{"compound": "cubic AgTi3 (111)", "space_group": "No. 221", "system": "film 7.0 angstroms in thickness", "method": "PBEsol", "surface energy [J/m²]": 1.91}